First-principles data

| Compound | Space group | Case | Functional | Result |
|---|---|---|---|---|
| chalcopyrite CdSiAs2 | - | substitutional Tl impurity at the Cd site, 25% Tl | DFT-r2SCAN | lattice constant a 6.021 Å; lattice constant c 10.86 Å; mean distance from the doped site to its 4 nearest neighbours 2.785 Å; change in volume per atom 2.650 % |
| In4Ag5Au3 | P3m1 | - | DFT-r2SCAN | lattice constant a 3.182 Å; lattice constant c 26.83 Å |